r²SCAN with half a core hole predicts that the O atom (of those within 4 Å) whose 1s level changes most at an O vacancy (charge 0) in amorphous Ga-Zn oxide (Ga:Zn = 1:1) (remark: such values missed their lab check; a learned potential made the glass; some sites include a lasting rearrangement of the glass) has a scatter (1σ) of the shift of the centroid of the O K-edge absorption (over 32 sites) of 0.23 eV, a shift of the centroid of the O K-edge absorption (relative to the same atom without the defect, mean over the 10 sites where it's bonded to 2 Ga and 1 Zn) of -0.09 eV, a shift of the centroid of the O K-edge absorption (relative to the same atom without the defect, mean over the 6 sites where it's bonded to 2 Ga and 2 Zn) of 0.00 eV, a shift of the centroid of the O K-edge absorption (relative to the same atom without the defect, mean over the 4 sites where it's bonded to 3 Ga) of -0.09 eV, a shift of the centroid of the O K-edge absorption (relative to the same atom without the defect, mean over the 6 sites where it's bonded to 1 Ga and 2 Zn) of 0.01 eV and a shift of the centroid of the O K-edge absorption (relative to the same atom without the defect, mean over the 5 sites where it's bonded to 1 Ga and 3 Zn) of -0.03 eV.